1. orthorhombic RuY3Se2 [Immm, no. 71], (001) slab: r2SCAN work function 3.23 eV
2. orthorhombic ZrHfSb [Pnma, no. 62], (101) slab: r2SCAN work function 3.78 eV
3. orthorhombic WNb3 [Immm, no. 71], (015) slab: r2SCAN work function 3.90 eV
4. Ta4PtP [P4/mcc], (101) surface: r2SCAN work function 4.36 eV
5. rhombohedral Pd2SrGe [R-3m, no. 166], (0001) slab: r2SCAN work function 2.03 eV
6. AlCr2B2 MAB phase, (041) slab: r2SCAN work function 4.72 eV
7. tetragonal Ni2PaDyB8 [I4/mmm, no. 139], (112) slab, no spin: r2SCAN work function 3.86 eV
8. tetragonal Ga2AuIr8Ta9Ge7 [I-4m2, no. 119], (001) slab: r2SCAN work function 4.46 eV
9. cubic SnAlTa6 [Pm-3, no. 200], (221) slab: PBEsol work function 4.05 eV
10. tetragonal GaIn2Mg5 [I4/mcm, no. 140], (001) slab: r2SCAN work function 3.78 eV
11. SrIr2As2 [I4/mmm], (116) surface: r2SCAN work function 3.52 eV
12. OsIrAl2 [Fm-3m], (110) surface: r2SCAN work function 4.98 eV
13. monoclinic Y6N5 [C2/m, no. 12], (021) slab: r2SCAN work function 2.88 eV
14. tetragonal GaPd2Li [I4/mmm, no. 139], (100) slab: r2SCAN work function 4.04 eV
15. Ba2ScIrO6 [Fm-3m], (210) surface: r2SCAN work function 3.39 eV
16. CuS2 [Pa-3], (201) surface: r2SCAN work function 5.36 eV
17. orthorhombic Sn3Ag [Pmmm, no. 47], (102) slab: r2SCAN work function 4.16 eV
18. tetragonal In2Cu2Pd5 [P4/mmm, no. 123], (301) slab: r2SCAN work function 4.70 eV
19. hexagonal BiSn5Rh6 [P-6, no. 174], (0001) slab: r2SCAN work function 4.37 eV
20. rhombohedral OsRe2W3Ti2 [R-3m, no. 166], (12-38) slab: r2SCAN work function 4.12 eV
21. hexagonal Ti2ScB6 [P6/mmm, no. 191], (11-26) slab: r2SCAN work function 4.05 eV
22. NbNiOs [Pnma], (012) surface, no spin: r2SCAN work function 4.39 eV
23. hexagonal GaZn3Mg2 [P63/mmc, no. 194], (10-12) slab: r2SCAN work function 3.90 eV
24. fluorite-type copper dialuminide [Fm-3m, no. 225], (331) slab: PBEsol work function 4.41 eV